{"compound": "FeCoNi2", "space_group": "F-43m", "method": "revPBE", "total magnetic moment per atom [Bohr magnetons per atom]": 1.43}
{"compound": "monoclinic Pb5 Se3 Te2", "space_group": "C2/m", "method": "PET-MAD-S 1.6 (machine-learned potential)", "volume per atom [Å^3/atom]": 31.8}